First-principles data

| Crystal | Symmetry | System | Method | Remark | Result |
|---|---|---|---|---|---|
| CoFeVGe | F-43m, #216 | uniaxially strained by -1.5% along [111] | LDA | - | density of states within about 0.2 eV of the Fermi level 0.532 states/eV per atom; mean Fermi velocity 1.920 10⁵ m/s; spin polarisation near the Fermi level 76.04 %; largest spin moment on one atom 1.025 μB |
| Ga2BC2 | I4/mmm, #139 | - | optB88-vdW | - | density of states within about 0.2 eV of the Fermi level 0.144 states/eV per atom |
| ZnSiTe3 | - | freestanding sheet | PBEsol | - | density of states within about 0.2 eV of the Fermi level 0.357 states/eV per atom |
| WC-type TaN | - | uniaxially strained by +1.2% along [0001] | PBE | - | density of states within about 0.2 eV of the Fermi level 0.034 states/eV per atom; energy relative to the unstrained cell 3.645 meV/atom; uniaxial stress, positive in tension 8.820 GPa |
| Sn2Mn3V3 | Pm, #6 | - | LDA | doubtful | density of states within about 0.2 eV of the Fermi level 0.795 states/eV per atom; spin polarisation near the Fermi level 13.24 %; largest spin moment on one atom 2.090 μB |
| diamond-cubic Ge | - | - | PBEsol+SOC | - | density of states within about 0.2 eV of the Fermi level 0.018 states/eV per atom |
| InMg5 | P-62m, #189 | - | PBEsol | doubtful | density of states within about 0.2 eV of the Fermi level 0.447 states/eV per atom |
| Sb2TiAlO6 | Pmm2, #25 | at 7.5 GPa | PBEsol | - | density of states within about 0.2 eV of the Fermi level 0.229 states/eV per atom; spin polarisation near the Fermi level 40.58 %; largest spin moment on one atom 0.431 μB |
| RuZrSr2O6 | I4/m, #87 | under biaxial strain of -4.5% in the (001) plane | r2SCAN | doubtful: the average over energy may be far from the value at the Fermi level itself, and can even change the other way | density of states within about 0.2 eV of the Fermi level 0.281 states/eV per atom |
| ordered TiSi0.5Ge0.5 | Pmmm, #47 | uniaxially strained by +1.6% along [100] | PBEsol | - | density of states within about 0.2 eV of the Fermi level 0.576 states/eV per atom; energy relative to the unstrained cell 1.136 meV/atom; uniaxial stress, positive in tension 1.640 GPa |
| SnPbNCl | R3m, #160 | - | r2SCAN+D3(BJ) | - | density of states within about 0.2 eV of the Fermi level 0.159 states/eV per atom |
| GePb2 | I-4m2, #119 | - | PBE | - | density of states within about 0.2 eV of the Fermi level 0.322 states/eV per atom; shear modulus (Hill average) 10.25 GPa; Young's modulus (Hill average) 27.73 GPa; elastic constant C11 42.64 GPa; elastic constant C12 24.58 GPa; elastic constant C13 27.32 GPa |
| Ga3Pt2 | P-3m1, #164 | - | PBE | - | density of states within about 0.2 eV of the Fermi level 0.232 states/eV per atom; Drude plasma energy (mean over directions) 4.945 eV; Drude plasma energy (in the basal plane) 5.401 eV; Drude plasma energy (along c) 3.873 eV; resistivity times mean free path, ρλ (mean over directions) 18.10 10⁻¹⁶ Ω m²; resistivity times mean free path, ρλ (in the basal plane) 15.51 10⁻¹⁶ Ω m² |
| rock-salt GaP | Fm-3m, #225 | - | PBEsol+D3 | - | density of states within about 0.2 eV of the Fermi level 0.527 states/eV per atom; mean Fermi velocity 8.296 10⁵ m/s |
| B2 AlRu | Pm-3m | - | PBEsol | - | density of states within about 0.2 eV of the Fermi level 0.779 states/eV per atom; mean Fermi velocity 5.674 10⁵ m/s |
| ordered Ta0.5Nb0.5C | P-6m2, #187 | under biaxial strain of +2.4% in the (11-20) plane | PBEsol | - | density of states within about 0.2 eV of the Fermi level 0.874 states/eV per atom; mean Fermi velocity 3.249 10⁵ m/s |
| LiNiGa2 | Fm-3m | - | r2SCAN | - | density of states within about 0.2 eV of the Fermi level 0.226 states/eV per atom; mean Fermi velocity 10.41 10⁵ m/s; shear modulus (Hill average) 55.78 GPa; Young's modulus (Hill average) 143.3 GPa; elastic constant C11 144.0 GPa; elastic constant C12 94.57 GPa |
| ZrCl3 | P63/mcm, #193 | -3.6% (10-10) biaxial strain, out-of-plane dimension fixed | PBE+D3(BJ) | doubtful: the average over energy may be far from the value at the Fermi level itself, and can even change the other way | density of states within about 0.2 eV of the Fermi level 0.354 states/eV per atom |
| WC-type MoN | P-6m2, #187 | under biaxial strain of -3% in the (0001) plane | r2SCAN | - | density of states within about 0.2 eV of the Fermi level 0.497 states/eV per atom; mean Fermi velocity 6.989 10⁵ m/s |
| LiAg2As | Fm-3m | - | PBE | - | density of states within about 0.2 eV of the Fermi level 0.139 states/eV per atom |
| SiSbI | P3m1, #156 | - | rev-vdW-DF2 | - | density of states within about 0.2 eV of the Fermi level 0.452 states/eV per atom; mean Fermi velocity 5.620 10⁵ m/s |
| W2NbS6 | - | freestanding sheet | MS2 | - | density of states within about 0.2 eV of the Fermi level 0.320 states/eV per atom |
| GaIn2Lu | P4/mmm, #123 | uniaxially strained by +1.6% along [100], zero transverse strain | r2SCAN | - | density of states within about 0.2 eV of the Fermi level 0.379 states/eV per atom; mean Fermi velocity 7.754 10⁵ m/s |
| yuanjiangite (SnAu) | - | under biaxial strain of +3% in the (10-10) plane | LDA | - | density of states within about 0.2 eV of the Fermi level 0.347 states/eV per atom; mean Fermi velocity 10.95 10⁵ m/s |